cubic C in Fd-3m, No. 227, Au_C defect, charge state -1, 2 unpaired electrons, free-carrier scattering neglected, defect concentration 1 × 10²⁰ cm⁻³ | r2SCAN + T-matrix and Boltzmann transport (remark: this method missed its lab check on dopants that give free carriers; leaves out scattering by the defect's spin or reorientation; rough, as its spin state depends on the k-points) | lattice thermal conductivity at 200 K: 261 W/(m K) | lattice thermal conductivity at 400 K: 312 W/(m K) | lattice thermal conductivity at 600 K: 314 W/(m K)
AsGa, P_As defect, defect conc. 1E20/cm³, charge 0 | HSE06 (partly with r2SCAN force constants) + T-matrix and Boltzmann transport (remark: the same calculation in r2SCAN missed its lab check) | lattice thermal conductivity at 200 K: 62.1 W/(m K) | lattice thermal conductivity at 400 K: 29.8 W/(m K) | lattice thermal conductivity at 600 K: 19.2 W/(m K)
bixbyite In2O3 in Ia-3, No. 206, Rh_In defect, In position of site symmetry S6, charge state 0, defect density 1E20/cm³ | PBEsol (partly with r2SCAN force constants) + T-matrix and Boltzmann transport (remark: the same calculation in r2SCAN missed its lab check) | lattice thermal conductivity at 200 K: 20.7 W/(m K) | lattice thermal conductivity at 400 K: 8.94 W/(m K) | lattice thermal conductivity at 600 K: 5.96 W/(m K)
cubic BAs in F-43m, Sn on As's site, charge -1, no free-carrier scattering, 1e20 defects/cm³ | PBEsol (partly with r2SCAN force constants) + T-matrix and Boltzmann transport (remark: the same calculation in r2SCAN missed its lab check on dopants that give free carriers) | lattice thermal conductivity at 200 K: 262 W/(m K) | lattice thermal conductivity at 400 K: 160 W/(m K) | lattice thermal conductivity at 600 K: 122 W/(m K)
3C-SiC in F-43m, V on Si's site, charge +1, no free-carrier scattering, 1e20 defects/cm³ | r2SCAN + T-matrix and Boltzmann transport (remark: this method missed its lab check on dopants that give free carriers; the defect's scattering is probably a little low; may not be converged in the phonon mesh) | lattice thermal conductivity at 200 K: 450 W/(m K) | lattice thermal conductivity at 400 K: 217 W/(m K) | lattice thermal conductivity at 600 K: 148 W/(m K)
beta-N4Si3, As_Si defect, orientationally averaged, 1×10²⁰ cm⁻³ defects in the -1 charge state, As displaced on relaxation into an interstitial–vacancy-like pair, without phonon–carrier scattering | PBEsol (partly with r2SCAN force constants) + T-matrix and Boltzmann transport (remark: the same calculation in r2SCAN missed its lab check on dopants that give free carriers; the defect's scattering is probably a little low; may not be converged in the phonon mesh; this method makes the pure crystal's conductivity far too high) | lattice thermal conductivity at 200 K: 94.2 W/(m K) | lattice thermal conductivity at 400 K: 54.1 W/(m K) | lattice thermal conductivity at 600 K: 39.3 W/(m K)
ZnInGaO4 in R3m, Mg on In's site, ordered model, charge -1, no free-carrier scattering, 1e20 defects/cm³, averaged over directions | r2SCAN + T-matrix and Boltzmann transport (remark: this method missed its lab check on dopants that give free carriers; the defect's scattering is probably a little low; the real, disordered material conducts heat much less well) | lattice thermal conductivity at 200 K: 38.2 W/(m K) | lattice thermal conductivity at 400 K: 16.2 W/(m K) | lattice thermal conductivity at 600 K: 10.4 W/(m K)
BN in F-43m | HSE06 (partly with r2SCAN force constants) + Boltzmann transport (3- and 4-phonon and isotope scattering) (remark: only informally compared with measurements) | lattice thermal conductivity at 200 K: 1820 W/(m K) | lattice thermal conductivity at 300 K: 905 W/(m K) | lattice thermal conductivity at 400 K: 665 W/(m K) | lattice thermal conductivity at 600 K: 467 W/(m K) [lab value: thermal conductivity = 6 W/(cm K), or 600 W/(m K) (cubic, polycrystal)]
InP, P vacancy, q = +3, defect density 1×10²⁰ cm⁻³, without phonon-carrier scattering | HSE06 (partly with r2SCAN force constants) + T-matrix and Boltzmann transport (remark: the same calculation in r2SCAN missed its lab check on dopants that give free carriers; the defect's scattering is probably a little low; a lower structure may have been missed; this charge state may not be the stable one) | lattice thermal conductivity at 200 K: 22.6 W/(m K) | lattice thermal conductivity at 400 K: 14.0 W/(m K) | lattice thermal conductivity at 600 K: 10.3 W/(m K)
GaN, Ti_Ga defect, direction-averaged, q = +1, n_def = 1e20 cm⁻³, carrier-phonon scattering not included | HSE06 (partly with r2SCAN force constants) + T-matrix and Boltzmann transport (remark: the same calculation in r2SCAN missed its lab check on dopants that give free carriers; the defect's scattering is probably a little low; from a small supercell, whose images affect the defect strongly) | lattice thermal conductivity at 200 K: 294 W/(m K) | lattice thermal conductivity at 400 K: 134 W/(m K) | lattice thermal conductivity at 600 K: 87.9 W/(m K)
monoclinic HfO2 in P2_1/c, No. 14, C_Hf defect, 1×10²⁰ cm⁻³ neutral defects, carbon relaxed off-site into a vacancy–interstitial-like configuration, averaged over crystal directions | HSE06 (partly with r2SCAN force constants) + T-matrix and Boltzmann transport (remark: the same calculation in r2SCAN missed its lab check; the host's anharmonic force constants fit less well than usual) | lattice thermal conductivity at 200 K: 13.1 W/(m K) | lattice thermal conductivity at 400 K: 7.48 W/(m K) | lattice thermal conductivity at 600 K: 5.43 W/(m K)
AlN, Pt_Al defect, q = -3, Pt relaxed off-site, no electron–phonon scattering, defect density 1e20 cm⁻³, isotropic average | HSE06 (partly with r2SCAN force constants) + T-matrix and Boltzmann transport (remark: the same calculation in r2SCAN missed its lab check on dopants that give free carriers; the defect's scattering is probably a little low) | lattice thermal conductivity at 200 K: 91.6 W/(m K) | lattice thermal conductivity at 400 K: 68.3 W/(m K) | lattice thermal conductivity at 600 K: 54.4 W/(m K)